With GGA-PBEsol, we obtain for AgCu2Al [P4mm] a bulk modulus B_0 of 135 GPa.
Calculations on MnCo3Ni3 [P63/m] with SevenNet-0 (machine-learned potential) yield a bulk modulus B_0 of 156 GPa.
Calculations on Ag8Al3 [C2/m] with MACE-MPA-0 (machine-learned potential) yield a bulk modulus B_0 of 85 GPa.
Calculations on ordered Hg0.5Mg0.5Se [I-42d] with GGA-PBEsol yield a bulk modulus B_0 of 49 GPa.
Calculations on ScRh2Si [I4/mmm] with GGA-PBEsol yield a bulk modulus B_0 of 202 GPa.
Calculations on W2Mo9 [C2/m] with EAM (force field) yield a bulk modulus B_0 of 283 GPa.
With SG4, we obtain for Mg2C [Fm-3m] a bulk modulus B_0 of 96 GPa. When Mg2C (Fm-3m) is measured, the bulk modulus is 87 GPa (cubic).
Calculations on Mg3Se2Te [Cm] with r²SCAN yield a bulk modulus B_0 of 45 GPa.
Calculations on Zr3CrO [Cmcm] with PET-OMat-S (machine-learned potential) yield a bulk modulus B_0 of 102 GPa.
With SevenNet-l3i5 (machine-learned potential), we obtain for Ta2Pd3 [I4/mmm] a bulk modulus B_0 of 180 GPa.
With PET-MAD-S 1.6 (machine-learned potential), we obtain for Ba2Zn7Al [P-4m2] a bulk modulus B_0 of 43 GPa.
Calculations on KNaSrCaBr6 [R3] with PET-OMAD-S (machine-learned potential) yield a bulk modulus B_0 of 20 GPa.
With HSE, we obtain for AlSb [F-43m] a bulk modulus B_0 of 56 GPa. Experiment gives it a bulk modulus of 59.3 GPa (sphalerite, 300 K, from elastic constants, ultrasonic wave propagation).
With PET-OMAD-S (machine-learned potential), we obtain for Pd3AuP8 [R-3] a bulk modulus B_0 of 144 GPa.
With MACE-MPA-0 (machine-learned potential), we obtain for TaTi2Fe [Ama2] (remark: doubtful: it relaxed to a cell whose proportions differ from the given one's by over 8%) a bulk modulus B_0 of 130 GPa.
With SevenNet-l3i5 (machine-learned potential), we obtain for SrNi3 [R-3m] a bulk modulus B_0 of 90 GPa.